Calculated properties

r²SCAN on HSE06 geometries run on gallium nitride, Ag_Ga, charge -1, spin 1/2, about C3v symmetry, nucleus: N with 4 Ga at 1.94 to 1.96 Å, 3.04 Å from the atom with the most spin, mean of 3 alike (remark: in a test radical the isotropic part was over 25% off the all-electron value) finished: a_iso(¹⁴N) = 3.60 MHz, axial part b of the ¹⁴N hyperfine interaction (A∥ = a_iso + 2b) = 1.26 MHz
DD-PBE0 on HSE06 geometries run on zinc-blende boron nitride, Ni_B, charge 0, spin 3/2, about Td symmetry, nucleus: N with 4 B at 1.55 to 1.57 Å, 3.97 Å from the atom with the most spin, mean of 12 alike finished: a_iso(¹⁴N) = 1.35 MHz, axial part b of the ¹⁴N hyperfine interaction (A∥ = a_iso + 2b) = 0.36 MHz, ¹⁴N nuclear quadrupole coupling constant = -0.26 MHz, atomic spin population (Voronoi partitioning) = 0.015 electrons
r²SCAN on HSE06 geometries run on wurtzite AlN in P63mc, Mn on Al's site, charge +2, spin 1, about C3v symmetry, nucleus: N with 1 Mn at 1.81 Å and 3 Al at 1.97 to 1.98 Å, 1.81 Å from the atom with the most spin (remark: in a test radical the isotropic part was over 25% off the all-electron value) finished: a_iso(¹⁴N) = -1.20 MHz, axial part b of the ¹⁴N hyperfine interaction (A∥ = a_iso + 2b) = -1.88 MHz